Si(001)-2×1 surface terminated by a top layer of Ge, otherwise free of adsorbates, reaction C3H7* → H* + C3H6(g) (β-hydride elimination; the group's β H atom goes to a surface Ge atom that is two bonds from its site) at the two atoms of one dimer (Ge-C3H7 and Ge-H), A_cell = 2.36 nm² / r2SCAN+rVV10 / surface-normal dipole of the simulation cell at the TS minus that of the surface before reaction (positive outwards) 0.43 e Å / Hirshfeld charge Q_Hirsh (reacting H, TS) -0.06 e